Ti<sub>6</sub>CoGa<sub>2</sub> (P-62m, No. 189) was studied in HSE06, where its calculated band gap equals 0.00 eV.